DFT results

PW91 gives Fe6GeSi (space group P4/mmm, tetragonal) an electronic DOS in a window of about ±0.2 eV centered on the Fermi energy of 0.731 states/eV per atom, an electron spin polarization in an energy window around EF of -62.76 % and a largest atomic spin magnetic moment of 2.183 μ_B.
r2SCAN gives Zr4Ge3Sn (space group P3m1, trigonal) (+2.4% biaxial strain in the (0001) plane, other dimensions held) an electronic DOS in a window of about ±0.2 eV centered on the Fermi energy of 0.575 states/eV per atom.
r2SCAN+rVV10 gives SbO (space group Pm-3m, cubic) an electronic DOS in a window of about ±0.2 eV centered on the Fermi energy of 0.212 states/eV per atom.
PBEsol predicts that NaSr2SiBr (space group P4mm, tetragonal) (on the lattice of NaSr2SiI) has an electronic DOS in a window of about ±0.2 eV centered on the Fermi energy of 0.179 states/eV per atom.